Calculated properties

According to r²SCAN+rVV10, averaged at 300 K, RhSeCl (space group No. 12) has a mean hole mass of 1.45 mₑ.
At the DFT (r2SCAN) level, PaZrPt4 (space group No. 107) shows a density of 16.30 g/cm³, a cohesive energy of 6.95 eV/atom and a states at Fermi level of 0.323 per eV per atom.
According to r²SCAN, of the electrons alone, at long wavelengths, Na5Mg2AlF12 (space group No. 146) has a refractive index of 1.365 and a birefringence of 0.001.
At the DFT (r2SCAN) level, RhBi2 (space group P21/c) shows a share of sunlight that a flat surface absorbs of 42 %, a plasmonic quality −ε1/ε2 at 250 nm of 0.73, a reflectance at 250 nm of 57 %, a transmittance of daylight through a film 10 nm thick of 14 % and a contrast of the reflectance between polarisations at 250 nm of 4 points.
At the hybrid DFT (HSE06) level, CsAsS2O8 (space group No. 1) shows a calculated least direct gap of 6.08 eV.
According to DFT (r2SCAN), BaBeSiO4 (space group No. 8) has a static dielectric constant of 9.1.
At the r²SCAN with independent particles and HSE06's gap, where absorption reaches 1 per μm level, tellurite (tellurium(IV) oxide) shows a photon energy at which absorption reaches 1 per μm of 3.70 eV.
According to DFT (r2SCAN), BaCuH3 (space group No. 221) has a volume of 11.9 Å³ per atom.
According to DFT-PBE, Li2PdAg (space group I4/mmm) has a density of 6.43 g/cm³, an energy above competing phases of -14 meV/atom, a cohesive energy of 2.71 eV/atom and a states at Fermi level of 0.24 per eV per atom.
According to DFT (r2SCAN), Hf2GeAs3 (space group P-4m2) has a volume of 18.6 Å³ per atom.
According to DFT (r2SCAN), BaAuGa (space group No. 194) has a volume of 28.6 Å³ per atom.
According to DFT (r2SCAN), DyBi2O4Br (space group P4/mmm) has a density of 8.63 g/cm³ and an energy above competing phases of -72 meV/atom.